{"formula": "Ag3 N1 Pd1", "sg": "#221", "xc": "LDA", "ΔH_f [eV/atom]": 0.42}
{"formula": "Zr6NiGa2", "sg": "P-62m", "xc": "MS2", "DOS near E_F (about ±0.4 eV) [states/eV per atom]": 1.083}
{"formula": "In2Al5As4Sb3", "sg": "R3m", "xc": "GGA-PBEsol", "VRH shear modulus G [GPa]": 28.84, "modulus of elasticity (Hill average) [GPa]": 74.08, "elastic tensor component C11 [GPa]": 99.06, "elastic tensor component C12 [GPa]": 38.18, "elastic tensor component C13 [GPa]": 32.04, "elastic tensor component C33 [GPa]": 112.8}
{"formula": "RuCu8", "sg": "I4/mmm", "xc": "r²SCAN", "DOS near E_F (about ±0.2 eV) [states/eV per atom]": 0.639}
{"formula": "Cd1 Li2 Se4 Si1", "sg": "#82", "xc": "DD-RSH-CAM", "calculated lowest direct bandgap [eV]": 4.136}
{"formula": "ordered Zr0.5Ti0.5Te2", "sg": "#10", "case": "-2% uniaxial strain along [001]", "xc": "rVV10", "atomic volume [Å^3/atom]": 29.4}
{"formula": "ordered Sr0.5Ca0.5Hg2", "sg": "#8", "xc": "r²SCAN", "remark": "doubtful: the reference from which the result counts may be unsound", "mixing energy relative to CaHg2 and SrHg2 in the Imma structure [meV atom⁻¹]": 9.567}
{"formula": "Nb1 Ni1 Pd1", "sg": "#107", "xc": "r²SCAN", "volumetric mass density [g/cm³]": 9.855, "mean distance to the closest neighbouring atom [Å]": 2.627, "cell parameter a [Å]": 3.247, "unit-cell parameter c [Å]": 8.247, "average distance from the Ni site to its 9 nearest neighbors [Å]": 2.660}
{"formula": "Li1 Na1 Ra1 Se4 Sn1", "sg": "#82", "case": "+3.6% uniaxial strain along [001]", "xc": "GGA-PBEsol", "E_strain [meV atom⁻¹]": 3.194, "uniaxial stress (tension positive) [GPa]": 0.964}
{"formula": "In1 Se1 Zr1", "sg": "#129", "xc": "LDA", "ΔH_f [eV/atom]": -0.87}
{"formula": "Cd1 Ga4 P4 S1", "sg": "#160", "xc": "DD-PBE0", "calculated bandgap [eV]": 2.17}
{"formula": "Cd1 Mg2 O4 Zn1", "sg": "#82", "xc": "r²SCAN", "cell parameter a [Å]": 4.694, "unit-cell parameter c [Å]": 9.291, "volumetric mass density [g/cm³]": 4.711, "mean distance to the closest neighbouring atom [Å]": 1.997}
{"formula": "Au1 S1 Se1 Y1", "sg": "#35", "xc": "BEEF-vdW", "atomic volume [Å^3/atom]": 23.4}
{"formula": "Au3 C6 K2 Na1", "sg": "#12", "xc": "GGA-PBEsol", "CBM effective mass [m0]": 0.36}
{"formula": "InBN2", "sg": "P-4m2", "xc": "LDA", "θ_D^el [K]": 668.1}
{"formula": "Ag1 Cu1 Mg1 Se4 Si1", "sg": "#82", "xc": "PET-OMat-S (machine-learned potential)", "VRH shear modulus G [GPa]": 19.37, "modulus of elasticity (Hill average) [GPa]": 51.97, "Γ-point frequency of the computational cell's topmost phonon branch [cm⁻¹]": 388.0, "mixing energy relative to MgCu2SiSe4 and MgAg2SiSe4 in the I-42m structure [meV atom⁻¹]": 4.537, "Poisson's ratio (Voigt–Reuss–Hill average)": 0.341, "longitudinal wave velocity of the polycrystalline aggregate [km/s]": 4.154}
{"formula": "Sr2CuGe", "sg": "R3m", "xc": "OFR2", "calculated bandgap [eV]": 0.00}
{"formula": "Ga1 O3 Y1", "sg": "#155", "xc": "GGA-PBEsol", "static dielectric constant ε_0": 19.0}
{"formula": "O3 S1", "sg": "#14", "case": "+0.75% biaxial strain in the (001) plane", "xc": "rVV10", "remark": "without LO-TO splitting", "highest phonon wavenumber at q = 0 (without LO–TO splitting) [cm⁻¹]": 1428}
{"formula": "O8 Ru1 W3", "sg": "#71", "xc": "PBEsol+DMFT", "calculated bandgap [eV]": 0.00}
{"formula": "CdHgSeTe", "sg": "Pm", "xc": "r²SCAN", "cell parameter a [Å]": 6.335, "lattice constant b [Å]": 4.513, "unit-cell parameter c [Å]": 9.013, "volumetric mass density [g/cm³]": 6.697, "mean distance to the closest neighbouring atom [Å]": 2.718, "β (conventional cell) [°]": 90.03}
{"formula": "Hf3 Ta5 V4", "sg": "#107", "xc": "r²SCAN", "volumetric mass density [g/cm³]": 12.97, "mean distance to the closest neighbouring atom [Å]": 2.747, "cell parameter a [Å]": 4.596, "unit-cell parameter c [Å]": 19.93, "avg. distance from Ta to its 14 NNs [Å]": 3.060, "avg. distance from Hf to its 14 NNs [Å]": 3.066}
{"formula": "Ge1 Na1 P1", "sg": "#160", "xc": "RPA@r2SCAN", "ΔH_f [eV/atom]": -0.37}
{"formula": "As3 Cu1 Pb2", "sg": "#9", "case": "+3% biaxial strain in the (010) plane", "xc": "r²SCAN", "lowest Γ-point phonon frequency excluding acoustic modes (imaginary reported as negative) [cm⁻¹]": 38.52}
{"formula": "Ca1 S1 Sb1 Y1", "sg": "#160", "xc": "GGA-PBEsol", "remark": "without LO-TO splitting", "highest phonon wavenumber at q = 0 (without LO–TO splitting) [cm⁻¹]": 216}
{"formula": "Cu1 Nb8", "sg": "#139", "xc": "GGA-PBEsol", "lowest Γ-point phonon frequency excluding acoustic modes (imaginary reported as negative) [cm⁻¹]": 110.3}
{"formula": "Ba4 Cd1", "sg": "#2", "xc": "HISS", "calculated bandgap [eV]": 0.00}
{"formula": "Br1 F2 Na3", "sg": "#164", "xc": "SOGGA11", "lowest Γ-point phonon frequency excluding acoustic modes (imaginary reported as negative) [cm⁻¹]": 67.54}
{"formula": "S3 Se3 Ti1 Zr2", "sg": "#1", "xc": "HSE06+D3(BJ)", "calculated lowest direct bandgap [eV]": 1.352, "hole eff. mass (directional harmonic avg.) [m0]": 0.394}
{"formula": "Al3 As1 N1 P1", "sg": "#44", "xc": "LDA (VWN)", "CBM effective mass [m0]": 0.16}
{"formula": "S2 Sb1", "sg": "#12", "xc": "r2SCAN+rVV10+SOC", "calculated lowest direct bandgap [eV]": 0.911}
{"formula": "C1 N2 Ta6", "sg": "#149", "xc": "vdW-DF3-opt2", "DOS near E_F (about ±0.2 eV) [states/eV per atom]": 0.300}